Simulation summary

Within r2SCAN, AgTaSe2S (space group Cmc21) (remark: doubtful: the gap is so narrow that the bands may be inverted) is found to have a directional harmonic mean hole mass ⟨1/mh*⟩⁻¹ of 0.396 m_0.